1. crystalline GaAlAs2 (P-4m2) with 3.4×10²⁰ cm⁻³ of Cd impurities at 3.12% Ga-site occupancy, non-SOC calculation, ordered alloy host at its undoped r2SCAN lattice constants, periodic neutral impurity array: TASK on r2SCAN geometries (remark: not checked against measurements) number of free holes per dopant 1
2. P_Se-substituted γ-InSe (R3m) at an P fraction of 6.25% on the Se site, 1.1×10²¹ cm⁻³, layered bulk, q = 0 dopants in a periodic supercell, site adjacent to 3 In on the −z side of its layer, cell fixed at the host r2SCAN+rVV10 lattice, dopant site 3m, spin-orbit coupling not included: TASK on r2SCAN+rVV10 geometries (remark: not checked against measurements; another form is close in energy, and other methods may prefer it) number of free holes per dopant 1
3. 2H-MoS2 (P63/mmc) with V on 3.12% of the Mo sites (5.8×10²⁰ cm⁻³), bulk layered crystal, periodic array of neutral dopants, at the undoped r2SCAN+rVV10 lattice, no spin-orbit coupling: LAK on r2SCAN+rVV10 geometries (remark: not checked against measurements) number of free holes per dopant 1
4. bulk AlP (F-43m) in which 1.56% of the phosphorus sites are occupied by carbon (impurity density 3.8×10²⁰ cm⁻³), periodic dopants in charge state q = 0, undoped lattice parameters from r2SCAN, w/o SOC: r2SCAN meta-GGA (remark: not checked against measurements) number of free holes per dopant 1
5. bulk InSb (F-43m) in which 6.25% of the indium sites are occupied by zinc (impurity density 9.0×10²⁰ cm⁻³), ordered neutral dopants, r2SCAN+rVV10 lattice parameters of the pristine host, spin-orbit coupling neglected: TASK on r2SCAN geometries (remark: not checked against measurements) number of free holes per dopant 1
6. crystalline InAlP2 (P-4m2) with 3.4×10²⁰ cm⁻³ of Be impurities at 3.12% In-site occupancy, non-SOC calculation, ordered alloy host at its undoped r2SCAN lattice constants, periodic neutral impurity array: TASK on r2SCAN geometries (remark: not checked against measurements) number of free holes per dopant 1
7. V-substituted Ge (Fd-3m, dopant site fraction 3.12%, dopant density 1.4×10²¹ cm⁻³), neutral dopants on a regular lattice, r2SCAN cell of the dopant-free crystal, SOC off, L valley used for the CBM: LAK on r2SCAN geometries (remark: not checked against measurements) number of free holes per dopant 1
8. bulk AlAs (F-43m) in which Mg substitutes for 6.25% of the Al (N_Mg = 1.4×10²¹ cm⁻³), periodic dopants in charge state q = 0, undoped lattice parameters from r2SCAN, w/o SOC: HSE06 on r2SCAN geometries (remark: not checked against measurements) number of free holes per dopant 1, theoretical band gap of the undoped host 2.085 eV
9. bulk AlAs (F-43m) in which 1.56% of the arsenic sites are occupied by carbon (impurity density 3.4×10²⁰ cm⁻³), periodic dopants in charge state q = 0, undoped lattice parameters from r2SCAN, w/o SOC: LAK on r2SCAN geometries (remark: not checked against measurements) number of free holes per dopant 1
10. Si (Fd-3m) with Be on 1.56% of the Si sites (7.7×10²⁰ cm⁻³), periodic array of neutral dopants, at the undoped r2SCAN lattice, no spin-orbit coupling: LAK on r2SCAN geometries (remark: not checked against measurements) number of free holes per dopant 2
11. crystalline InAlP2 (P-4m2) with 6.8×10²⁰ cm⁻³ of Cd impurities at 6.25% In-site occupancy, non-SOC calculation, ordered alloy host at its undoped r2SCAN lattice constants, periodic neutral impurity array: HSE06 on r2SCAN geometries (remark: not checked against measurements) number of free holes per dopant 1, theoretical band gap of the undoped host 2.267 eV